PBEsol run on lithium silver aluminum sulfide LiAgAl₂S₄ in No. 82 finished: ε_∞ (isotropic average) = 5.246, orientationally averaged refractive index in the long-wavelength limit = 2.291, optical birefringence (extraordinary minus ordinary) = -0.028
PBEsol run on Bi1 Lu1 O8 Sb1 Y1 in No. 5 (remark: doubtful) finished: ε_∞ (isotropic average) = 5.546, orientationally averaged refractive index in the long-wavelength limit = 2.355
N12 run on rubidium aluminum sulfide RbAlS₂ in No. 40 finished: ε_∞ (isotropic average) = 2.998, orientationally averaged refractive index in the long-wavelength limit = 1.732
EV93 run on lithium beryllium arsenide LiBeAs in No. 186 finished: ε_∞ (isotropic average) = 10.80, orientationally averaged refractive index in the long-wavelength limit = 3.286